Simulation summary

transition-state theory on ωB97M-V//r2SCAN+rVV10 predicts that the reaction O-H* + HfCp(NMe2)3 → O-Hf(C5H5)(NMe2)2* + HNMe2 (HfCp(NMe2)3 = (cyclopentadienyl)tris(dimethylamido)hafnium) at a full inhibitor layer of 1,2,4-triazole (bound by triazole + OH* → C2H2N3* + H2O; 3.4 per nm²), less one molecule per cell, on a-SiO2 with a surface OH coverage of 4.1 per nm² (A = 1.45 nm², P = 10 Pa) (remark: not checked against measurements; one patch of a glass that a learned potential made; the slab has a lower form; with estimated vibrations) has an Arrhenius activation energy for desorption of the gaseous product at 250 °C of 0.84 eV and a log10 of the first-order rate constant for desorption of the gaseous product in s⁻¹ at 250 °C of 11.0.

r2SCAN + harmonic transition-state theory predicts that a Si dangling bond (backed by two Si and one O) near the interface of Al2O3 on Si(001) (0.6 Å into the Si from interface 2, the lower (001) face of Si against Al2O3, total charge 0, reaction: Si• + H2 → Si-H + H) (remark: one path at one site in one model; the released atom ends up bonded, not free; only H's modes are counted; no tunnelling; the same calculation in HSE06 missed its lab check) has a forward-rate isotope ratio, H over D, at T = 125 °C of 5.1 and a forward-rate isotope ratio, H over D, at T = 400 °C of 2.9.

r2SCAN+rVV10 predicts that a copper adatom on silver (111) (prior to any reaction with the substrate) (remark: this method missed its lab check) has an Eb = E_slab + E_atom − E_slab+atom of 2.75 eV.

rev-vdW-DF2//r2SCAN+rVV10 predicts that the reaction Ni* + N2H4(g) → Ni(N2H4)* at a top Ni atom (originally bonded to 5 Cl) on NiCl2(10-14) surface (A = 1.44 nm² per surface cell) (remark: not checked against measurements) has a ΔE_uptake of the ligand of -1.30 eV.